Computed values

Calculations on a free-standing (111) nanofilm (thickness 1.9 nm) of Ag (Fm-3m, #225) (8 monolayers) with RPBE on rescaled r2SCAN geometries yield an electronic density of states at the Fermi energy, N(EF) of 0.291 states/(eV atom).
Calculations on antisite mixing between the sublattices of Al₆Re (Cmcm, #63) (S_LRO = 0.00, versus 1 for the ordered crystal and 0 for random site occupancy) with GGA-PBEsol (remark: the perfect host distorts too; the lattice partly rebuilt itself on relaxing; a cell changed shape, which a film might not allow; not fully relaxed) yield an electronic density of states at the Fermi energy, N(EF) of 0.39 states/(eV atom) and a ΔE per atom with respect to the ideal crystal of 0.171 eV per atom.